formula & case & method & remark & Ga 2p XPS binding energy shift vs. the mean over Ga atoms in the defect-free film [eV] \\
\hline
amorphous phase of InGaZnO4 (3 K/ps quench) & Ga atom (neighbours O at 1.84, 1.84, 1.86 and 1.90 Å; nearest metal Zn at 3.08 Å; 3.13 Å from the defect) at an O vacancy (charge +2; the missing O was bonded to 1 Ga and 2 Zn; nearest metals Ga at 2.0 Å, Zn at 2.1 Å, Zn at 2.7 Å, Ga at 3.1 Å and Ga at 3.1 Å) & r2SCAN ΔSCF & not checked against measurements; a learned potential made the glass; the structure isn't a minimum in HSE06; includes a lasting rearrangement of the glass; without the cell's charged background, about 0.2 eV higher per unit of positive charge & -0.45 \\